| Formula | Space group | Functional | S-wave velocity of the polycrystalline material [km s⁻¹] | θD from the mean sound velocity [K] |
|---|---|---|---|---|
| GaAl4Sb5 | No. 119 | r²SCAN | 2.725 | 291.9 |